DFT results

Formula, Symmetry, System, Functional, Result
rhombohedral InSe, -, "Ti replacing Se (site 1 of 2), 1 in every 14 substituted", r²SCAN+D3(BJ), lattice parameter a 4.055 Å; length of lattice vector c 24.08 Å; average distance from the dopant site to its 3 nearest neighbors 2.645 Å; ΔV/V (per-atom volumes) -3.664 %
ordered CsLi2As0.5Sb0.5, "Pmm2, orthorhombic", "neutral Cs vacancy (16-fold site), pure-element reservoirs, 32-atom supercell", SOGGA, formation enthalpy 1.68 eV
Ta-Ir-Co-Al compound TaIrCoAl, "R3m, rhombohedral", "neutral H at an interstitial site, pure-element reservoirs, 32-atom supercell", DFT (PBEsol), formation enthalpy 0.63 eV
L12 AgPt3, "Pm-3m, cubic", "Ir replacing Ag, 1 in every 8 substituted", DFT (PBEsol), N(E) within ~0.4 eV of EF 0.985 states/eV per atom
SnGe6SeS4Te2, "Imm2, orthorhombic", -, DFT (r2SCAN), formation energy from the elements -0.12 eV/atom
Ta-Cr compound Ta3Cr, -, "thin (110)-oriented layer, thickness ≈ 9 Å", optPBE-vdW, E_vac − EF 4.77 eV
LiCsTeCl6, "P312, trigonal", -, SevenNet-l3i5+D3(BJ) (machine-learned potential), atomic volume 32.0 Å³ per atom
AgCuIn2Te4 (silver copper indium telluride), "I-42m, tetragonal", -, N12-SX, calculated minimum vertical band gap 0.672 eV